According to DFT (r2SCAN), NaSc4B4O2N (space group P-3m1) has a shear modulus of 130 GPa and a Young's modulus of 307 GPa.

According to DFT (r2SCAN), ZnCo3S4 (space group I-42m) has a shear modulus of 35 GPa and a Young's modulus of 92 GPa.

At the r2SCAN+U level, IrV7O16 (space group Cmmm) shows a shear modulus of 124 GPa and a Young's modulus of 322 GPa.

At the r2SCAN+rVV10 level, Pb3Rh2Se3 (space group R-3) shows a shear modulus of 36 GPa and a Young's modulus of 95 GPa.

According to DFT (r2SCAN), VW3 (space group Fm-3m) has a shear modulus of 125 GPa and a Young's modulus of 329 GPa.

According to DFT (r2SCAN), LaY2Si6N11 (space group P4bm) has a shear modulus of 100 GPa and a Young's modulus of 249 GPa.

At the r2SCAN+rVV10 level, K2Hg3Cd3Po4Te3 (space group P3) shows a shear modulus of 12 GPa and a Young's modulus of 31 GPa.

At the r2SCAN+rVV10 level, K2GeSb2 (space group Ibam) shows a shear modulus of 6 GPa and a Young's modulus of 17 GPa.

According to DFT (r2SCAN), NbGe2 (space group P6222) has a shear modulus of 116 GPa and a Young's modulus of 278 GPa.

According to DFT (r2SCAN), Zr2B3 (space group Cmcm) has a shear modulus of 186 GPa and a Young's modulus of 431 GPa.

At the DFT (r2SCAN) level, Be2Nb2O7 (space group P-1) shows a shear modulus of 88 GPa and a Young's modulus of 226 GPa.

According to r2SCAN+U, LaMgVO5 (space group P2_1/c) has a shear modulus of 41 GPa and a Young's modulus of 105 GPa.